* triclinic CuTiO$_3$ (P$\bar{1}$): HSE06, on the structure from r²SCAN+U, of the electrons alone, at long wavelengths refractive index 2.282, birefringence 0.279
* MnV5O12 (C2): HSE06, on the structure from r²SCAN+U, of the electrons alone, at long wavelengths refractive index 2.818, birefringence 0.123
* triclinic Ti$_2$Ta$_3$V$_3$O$_{16}$ (P1): HSE06, on the structure from r²SCAN, of the electrons alone, at long wavelengths refractive index 2.303, birefringence 0.102
* FeB2O4 (I-4): HSE06, of the electrons alone, at long wavelengths refractive index 1.830, birefringence 0.074
* cubic Lu$_2$Ge$_3$O$_9$ (P2$_1$3): r²SCANh, of the electrons alone, at long wavelengths refractive index 1.692, birefringence 0.000
* Fe5NbO10 (P-1): HSE06, on the structure from r²SCAN+U, of the electrons alone, at long wavelengths refractive index 2.401, birefringence 0.165
* rhombohedral Cu$_6$Cr$_3$RhMo$_4$O$_{24}$ (R$\bar{3}$): HSE06, on the structure from r²SCAN, of the electrons alone, at long wavelengths refractive index 2.776, birefringence 0.041
* monoclinic Ti$_{10}$SiO$_{22}$ (C2): r²SCANh, of the electrons alone, at long wavelengths refractive index 2.284, birefringence 0.140
* orthorhombic Ti$_2$TeO$_6$ (Pbcn): HSE06, of the electrons alone, at long wavelengths refractive index 2.314, birefringence 0.179
* BiTe4I (P3m1): r²SCAN, of the electrons alone, at long wavelengths refractive index 4.086, birefringence 1.659
* rhombohedral Ca$_7$Si$_{16}$O$_{39}$ (R3): r²SCAN, of the electrons alone, at long wavelengths refractive index 1.505, birefringence 0.050
* La2NiTiO6 (P-1): HSE06, on the structure from r²SCAN+U, of the electrons alone, at long wavelengths refractive index 2.220, birefringence 0.031
* triclinic ordered Bi$_6$W$_{0.5}$Mo$_{1.5}$TeO$_{18}$ (P1): r²SCAN, of the electrons alone, at long wavelengths refractive index 2.444, birefringence 0.058
* Ca4CrTiV2O12 (P-1): HSE06, on the structure from r²SCAN+U, of the electrons alone, at long wavelengths refractive index 2.381, birefringence 0.036
* cubic BaZrO$_3$ (Pm$\bar{3}$m): PBEsol, of the electrons alone, at long wavelengths refractive index 2.221, birefringence 0.000
* Cr2Ti2O7 (P-1): HSE06, on the structure from r²SCAN+U, of the electrons alone, at long wavelengths refractive index 2.315, birefringence 0.133